Computed values

We ran r2SCAN on an O atom (bonded to 1 In and 2 Ga; 3.15 Å from the defect) at an O vacancy (charge +2; the missing O was bonded to 1 In, 1 Ga and 1 Zn; nearest metals In at 2.2 Å, Zn at 2.2 Å, Ga at 2.8 Å, Zn at 3.1 Å and In at 3.5 Å) in amorphous InGaZnO4 of low density (5.24 g/cm³) (remark: not checked against measurements; a learned potential made the glass; includes a lasting rearrangement of the glass; without the cell's charged background, about 0.2 eV higher per unit of positive charge; with the core hole its sign may differ) and found that its O 1s XPS binding energy shift (initial-state approximation) referenced to the mean of all O sites in the defect-free film is 0.10 eV and its ΔEB(O 1s, initial state) with respect to the same site in the defect-free cell is 0.02 eV.
When an O atom (bonded to 1 Ga and 2 Zn; 3.24 Å from the defect) at an O vacancy holding two H (charge 0; as two H on metals; the missing O was bonded to 1 Ga and 3 Zn; nearest metals Zn at 1.7 Å, Zn at 1.9 Å, Zn at 1.9 Å, Ga at 2.4 Å and In at 3.5 Å) in amorphous indium gallium zinc oxide with an atomic ratio of In:Ga:Zn = 1:2:1 is calculated with r2SCAN (remark: not checked against measurements; a learned potential made the glass; includes a lasting rearrangement of the glass; with the core hole its sign may differ), the O 1s XPS binding energy shift (initial-state approximation) referenced to the mean of all O sites in the defect-free film is -0.55 eV and the ΔEB(O 1s, initial state) with respect to the same site in the defect-free cell is 0.08 eV.
When an O atom (bonded to 2 In and 2 Zn; 3.01 Å from the defect) at an O vacancy (charge +2; the missing O was bonded to 4 Zn; nearest metals Zn at 1.9 Å, Zn at 2.3 Å, Zn at 2.3 Å, Zn at 2.6 Å and Zn at 3.1 Å) in non-crystalline In-Zn oxide of metal composition In:Zn = 1:5 is calculated with r2SCAN (remark: not checked against measurements; a learned potential made the glass; without the cell's charged background, about 0.2 eV higher per unit of positive charge; with the core hole its sign may differ), the O 1s XPS binding energy shift (initial-state approximation) referenced to the mean of all O sites in the defect-free film is 0.59 eV and the ΔEB(O 1s, initial state) with respect to the same site in the defect-free cell is 0.48 eV.
We ran r2SCAN on an O atom (neighbours Ga at 1.85 Å (which has 4 O), Ga at 1.96 Å (5 O), In at 2.09 Å (6 O)) in amorphous indium gallium zinc oxide with an atomic ratio of In:Ga:Zn = 2:2:1 (defect-free, melt-quenched sample 6) (remark: not checked against measurements; a learned potential made the glass) and found that its O 1s XPS binding energy shift (initial-state approximation) referenced to the mean of all O sites in the defect-free film is -0.16 eV.